Q: What does r2SCAN+rVV10 shifted to the HSE06 gap give for triclinic C46H26Cl6 (P-1)?
A: The refractive index n (λ → ∞) is 3.22.

Q: What does r2SCAN shifted to the HSE06 gap give for tetragonal Fr2CuF8 (I4/mmm)?
A: The refractive index n (λ → ∞) is 1.72, the high-frequency dielectric constant ε_∞ is 2.98, the real part of the complex refractive index at 589 nm is 1.81, the birefringence in the long-wavelength limit is 0.198, the optical anisotropy Δn (589 nm) is 0.295 and the direct absorption onset at α = 1 μm⁻¹ is 3.04 eV.

Task: estimate the r2SCAN shifted to the HSE06 gap result for monoclinic V5Se2S6 (C2/m).
Answer: refractive index n (λ → ∞) 3.84, high-frequency dielectric constant ε_∞ 14.8, real part of the complex refractive index at 589 nm 3.41, birefringence in the long-wavelength limit 0.721, optical anisotropy Δn (589 nm) 0.659 and direct absorption onset at α = 1 μm⁻¹ 0.93 eV

Task: estimate the r2SCAN+rVV10 shifted to the HSE06 gap result for monoclinic Rb3Np2PuS6 (C2/m).
Answer: refractive index n (λ → ∞) 2.45, high-frequency dielectric constant ε_∞ 6.04, real part of the complex refractive index at 589 nm 2.23, birefringence in the long-wavelength limit 0.500, optical anisotropy Δn (589 nm) 0.051 and direct absorption onset at α = 1 μm⁻¹ 1.66 eV